[rev-vdW-DF2] tetragonal CoGa3 in P42/mnm: spin moment of Co = 0.00 μB
[BLYP] cubic Co2VGa in Fm-3m: spin moment of Co = 0.94 μB, spin moment of V = 0.19 μB